With HISS, we obtain for a H–Y defect pair (H_i–Y_Hf) in m-hafnium dioxide (spin magnetic moments of 0 and 1 μB in charge states 0 and -1, respectively) (remark: one charge is never the lowest (negative U); the host also self-traps holes; such values missed their lab check) a luminescence band width at 0 K for capture of a hole by the defect with charge -1 of 0.56 eV.
With B3LYP-D4/C-PCM, we obtain for the fourth transition state in the aqueous cleavage of the Si-Si bond of SiH2(SiH3)-SiH3 (a cluster model of silicon) by F⁻ (6 further explicit waters, etchant at 1 mol/L, associative path; at this point: 2 H transfers) an internuclear distance of the scissile Si–Si bond to the leaving group of 4.011 Å and an unsigned wavenumber of the imaginary mode of 1280 cm-1.
Calculations on a ferroelectric Pca2_1 Hf0.5Zr0.5O2(001) film sandwiched between Ti-terminated TiN(111) electrodes under short-circuit conditions (8 cation planes thick, ordered alloy, rock-salt TiN strained to fit the film, abrupt single-domain model, polarization counted from cubic fluorite, with 1/2 O removed and 1/2 N added for each outermost cation at its top interface, polarized away from the top interface, planes counted from the interface that the polarization points away from) with r2SCAN+rVV10 (remark: not checked against measurements; the film became distorted at an interface) yield a Bader charge averaged over the cations in cation plane 1 of 2.28 e, a Bader charge averaged over the cations in cation plane 2 of 2.67 e, a Bader charge averaged over the cations in cation plane 3 of 2.67 e, a Bader charge averaged over the cations in cation plane 4 of 2.67 e, a Bader charge averaged over the cations in cation plane 5 of 2.67 e and a Bader charge averaged over the cations in cation plane 6 of 2.64 e.
With rev-vdW-DF2//r2SCAN+rVV10, we obtain for SiH3(NMe2) adsorbed on hydroxylated tetragonal SrTiO3(001), SrO-ended, with 3.3 OH that bridge two Sr and 3.3 lattice OH per nm² (molecular adsorbate, areal density 0.83 nm⁻²) (remark: not checked against measurements; the real surface's reconstruction is left out; the surface is metastable, as it has a lower form; a bond of the surface opens) an adsorption energy E_ads (negative = exothermic) of -1.23 eV.